Calculations on Ru incorporated on the Hf sublattice in monoclinic HfO₂ (P2₁/c) (charge -3, spin 1/2, about C1 symmetry, nucleus: O with 3 Hf at 2.04 to 2.15 Å, 3.13 Å from the atom with the most spin) with HSE06 hybrid DFT (remark: this charge is never the stable one) yield a spin-up minus spin-down p occupation in the atom's PAW sphere of 0.009 electrons.

With HSE06 hybrid DFT, we obtain for Ir incorporated on the Si sublattice in alpha-quartz SiO₂ (charge 0, spin 3/2, about C1 symmetry, nucleus: O with 2 Si at 1.61 Å, 3.57 Å from the atom with the most spin) a spin-up minus spin-down p occupation in the atom's PAW sphere of 0.004 electrons.

With HSE06 hybrid DFT, we obtain for C incorporated on the O sublattice in alpha-Al₂O₃ (charge 0, spin 1, about C2 symmetry, nucleus: O with 4 Al at 1.86 to 1.95 Å, 2.91 Å from the atom with the most spin, mean of 2 alike) a spin-up minus spin-down p occupation in the atom's PAW sphere of 0.009 electrons.

Calculations on B on Si's site in beta-Si3N4 (P63/m) (charge 0, spin 1/2, about Cs symmetry, nucleus: N with 1 B at 1.74 Å and 2 Si at 1.81 Å, with the most spin) with HSE06 hybrid DFT yield a spin-up minus spin-down p occupation in the atom's PAW sphere of 0.499 electrons.

Calculations on Si incorporated on the Zn sublattice adjacent to a vacancy on the Zn sublattice in wurtzite ZnO (P6₃mc) (charge +2, spin 1, about Cs symmetry, nucleus: O with 4 Zn at 1.95 to 1.98 Å, 3.03 Å from the atom with the most spin, mean of 2 alike) with HSE06 hybrid DFT yield a spin-up minus spin-down p occupation in the atom's PAW sphere of 0.028 electrons.

Calculations on a vacancy on the O sublattice in monoclinic ZrO₂ (P2₁/c) (charge -1, spin 1/2, on the O site with 4 Zr at a mean 2.21 Å, about C1 symmetry, nucleus: O with 3 Zr at 2.05 to 2.14 Å, 5.2 Å from the atom with the most spin) with HSE06 hybrid DFT yield a spin-up minus spin-down p occupation in the atom's PAW sphere of 0.002 electrons.

With HSE06 hybrid DFT, we obtain for Cu on In's site in bixbyite In2O3 (Ia-3) (charge +1, spin 3/2, on the In site with 6 O at a mean 2.18 Å, about C1 symmetry, nucleus: O with 1 Cu at 2.01 Å and 3 In at 2.17 to 2.23 Å, 2.01 Å from the atom with the most spin, mean of 2 alike) (remark: the ground state is unsure) a spin-up minus spin-down p occupation in the atom's PAW sphere of 0.157 electrons.

Calculations on the H interstitial adjacent to an O self-interstitial in ordered Hf₀.₅Zr₀.₅O₂ (Pc) (polar orthorhombic phase, Hf and Zr in alternate (001) planes, charge 0, spin 1/2, about C1 symmetry, nucleus: O with 2 O at 2.05 to 2.30 Å, 2 Hf at 2.08 to 2.13 Å and 1 Zr at 2.23 Å, part of the defect and with the most spin) with HSE06 hybrid DFT (remark: this charge is never the stable one) yield a spin-up minus spin-down p occupation in the atom's PAW sphere of 0.479 electrons.

Calculations on Mg incorporated on the Ga sublattice adjacent to a vacancy on the O sublattice in β-Ga₂O₃ (charge 0, spin 1/2, on the O site with 3 Ga at a mean 1.91 Å and the Ga site with 6 O at a mean 2.00 Å, about C1 symmetry, nucleus: O with 3 Ga at 1.88 to 2.04 Å and 1 Mg at 2.11 Å, 4.26 Å from the atom with the most spin) with HSE06 hybrid DFT (remark: this charge is never the stable one) yield a spin-up minus spin-down p occupation in the atom's PAW sphere of 0.007 electrons.

With HSE06 hybrid DFT, we obtain for Ge on Si's site in Si2N2O (Cmc21) (charge -1, spin 1/2, about C1 symmetry, nucleus: N with 2 Si at 1.70 Å and 1 Ge at 1.93 Å, 1.93 Å from the atom with the most spin) (remark: this charge is never the stable one) a spin-up minus spin-down p occupation in the atom's PAW sphere of 0.010 electrons.

With HSE06 hybrid DFT, we obtain for O incorporated on the N sublattice adjacent to the H interstitial in wurtzite AlN (P6₃mc) (charge +1, spin 1/2, about Cs symmetry, nucleus: N with 4 Al at 1.87 to 1.90 Å, 2.33 Å from the atom with the most spin, mean of 2 alike) (remark: this charge is never the stable one) a spin-up minus spin-down p occupation in the atom's PAW sphere of 0.043 electrons.

With HSE06 hybrid DFT, we obtain for a vacancy on the Mg sublattice adjacent to the H interstitial in periclase (MgO) (charge +1, spin 1, about Cs symmetry, nucleus: O with 6 Mg at 2.08 to 2.14 Å, 2.94 Å from the atom with the most spin, mean of 4 alike) (remark: HSE06, which gave the structure, may spread the hole too far) a spin-up minus spin-down p occupation in the atom's PAW sphere of 0.025 electrons.